First-principles data

corundum O3V2 (space group R-3c), +2% biaxial strain in the (11-20) plane / PBEsol+DMFT / long-time d-shell moment in the paramagnet (maximum over sites): 1.131 Bohr magnetons / maximum instantaneous local moment of a d shell: 1.902 Bohr magnetons / effective mass enhancement: 3.176
MoAuSe4 (space group P2/m) / PBEsol+DMFT / long-time d-shell moment in the paramagnet (maximum over sites): 0.476 Bohr magnetons / maximum instantaneous local moment of a d shell: 1.881 Bohr magnetons / effective mass enhancement: 1.297
CrFeV4 (space group P4/mmm), +1% biaxial strain in the (001) plane / PBEsol+DMFT / long-time d-shell moment in the paramagnet (maximum over sites): 0.209 Bohr magnetons / maximum instantaneous local moment of a d shell: 1.939 Bohr magnetons / effective mass enhancement: 1.283
Y2PdAg (space group P4/mmm), -2% biaxial strain in the (110) plane / PBEsol+DMFT / long-time d-shell moment in the paramagnet (maximum over sites): 0.011 Bohr magnetons / maximum instantaneous local moment of a d shell: 0.751 Bohr magnetons / effective mass enhancement: 1.004
NbCo (space group P4/mmm) / PBEsol+DMFT / long-time d-shell moment in the paramagnet (maximum over sites): 0.270 Bohr magnetons / maximum instantaneous local moment of a d shell: 1.742 Bohr magnetons / effective mass enhancement: 1.367
HfTe6Ti (space group Pm) / PBEsol+DMFT / long-time d-shell moment in the paramagnet (maximum over sites): 0.000 Bohr magnetons / maximum instantaneous local moment of a d shell: 1.579 Bohr magnetons / effective mass enhancement: 1.038
Ni3Pb (space group Pm-3m) / PBEsol+DMFT / long-time d-shell moment in the paramagnet (maximum over sites): 0.110 Bohr magnetons / maximum instantaneous local moment of a d shell: 0.984 Bohr magnetons / effective mass enhancement: 1.728
CoInMn2 (space group F-43m), -1% biaxial strain in the (111) plane / PBEsol+DMFT (remark: not the ground state) / long-time d-shell moment in the paramagnet (maximum over sites): 3.555 Bohr magnetons / maximum instantaneous local moment of a d shell: 3.713 Bohr magnetons
CoNbO6V (space group P1) / PBEsol+DMFT / long-time d-shell moment in the paramagnet (maximum over sites): 2.819 Bohr magnetons / maximum instantaneous local moment of a d shell: 2.859 Bohr magnetons
V3Ir (space group Fm-3m) / PBEsol+DMFT / long-time d-shell moment in the paramagnet (maximum over sites): 0.165 Bohr magnetons / maximum instantaneous local moment of a d shell: 1.855 Bohr magnetons / effective mass enhancement: 1.227
CuNiPt10 (space group Imm2) / PBEsol+DMFT / long-time d-shell moment in the paramagnet (maximum over sites): 0.478 Bohr magnetons / maximum instantaneous local moment of a d shell: 1.062 Bohr magnetons / effective mass enhancement: 1.149
NiSi2 (space group I4/mcm) / PBEsol+DMFT / long-time d-shell moment in the paramagnet (maximum over sites): 0.041 Bohr magnetons / maximum instantaneous local moment of a d shell: 0.976 Bohr magnetons / effective mass enhancement: 1.069
NbO4Sr2 (space group I4/mmm) / PBEsol+DMFT / long-time d-shell moment in the paramagnet (maximum over sites): 0.369 Bohr magnetons / maximum instantaneous local moment of a d shell: 1.493 Bohr magnetons / effective mass enhancement: 1.409
C4MoSiTi2 (space group P3m1) / PBEsol+DMFT / long-time d-shell moment in the paramagnet (maximum over sites): 0.198 Bohr magnetons / maximum instantaneous local moment of a d shell: 1.723 Bohr magnetons / effective mass enhancement: 1.158
NiTeSe (space group Pmn21), on the lattice of PdTeSe / PBEsol+DMFT / long-time d-shell moment in the paramagnet (maximum over sites): 0.259 Bohr magnetons / maximum instantaneous local moment of a d shell: 1.062 Bohr magnetons / effective mass enhancement: 1.568
RuTeTi (space group F-43m) / PBEsol+DMFT / long-time d-shell moment in the paramagnet (maximum over sites): 0.033 Bohr magnetons / maximum instantaneous local moment of a d shell: 1.555 Bohr magnetons